First-principles data

Calculations on a 2D sheet of ordered In0.5Ga0.5S with PBE+rVV10L (remark: doubtful) yield an ionization potential (IP) of 6.6 eV.